Calculated properties

crystal; space group; system; method; remark; result
ordered In0.6Al0.4As0.2Sb0.8; R3m; biaxially strained by -2% in the (10-10) plane; r²SCAN; -; lowest optical phonon at the zone centre (negative if imaginary) 26.75 cm⁻¹
rock-salt hafnium(IV) carbide; -; (111) plane strained biaxially by +3%, remaining dimensions unchanged; PBEsol; -; lowest optical phonon at the zone centre (negative if imaginary) 383.3 cm⁻¹
AgTlSe2; R-3m; biaxially strained by +2.4% in the (11-20) plane; PBEsol; -; lowest optical phonon at the zone centre (negative if imaginary) 56.24 cm⁻¹
ZrSe2Br2; C2/m; -; r2SCAN+D3(BJ); -; lowest optical phonon at the zone centre (negative if imaginary) 53.27 cm⁻¹
Y2Co2Cu; Immm; in the Y2Ir2Cu lattice; HSE06; doubtful; lowest optical phonon at the zone centre (negative if imaginary) -427.8 cm⁻¹
ordered Mg0.75Hg0.25Te; P-43m; -1.5% uniaxial deformation along [001]; PBEsol; -; lowest optical phonon at the zone centre (negative if imaginary) 29.87 cm⁻¹
NbTa2Mo6; P-31m; -; PBEsol; -; "lowest optical phonon at the zone centre (negative if imaginary) 117.6 cm⁻¹; resistivity from phonons at 300 K (in the basal plane) 4.740 μΩ cm; resistivity from phonons at 300 K (along c) 4.344 μΩ cm; electron-phonon coupling constant λ 0.256; electrons' mean free path at 300 K 17.25 nm"
InGa2P3; I-4m2; biaxially strained by -1.2% in the (001) plane; GFN1-xTB (tight binding); -; lowest optical phonon at the zone centre (negative if imaginary) 65.55 cm⁻¹